monoclinic Sn2GeSi in C2, no. 5 was studied in PET-OMat-S (machine-learned potential) (remark: without LO-TO splitting), where its highest optical phonon frequency at Γ equals 411 1/cm.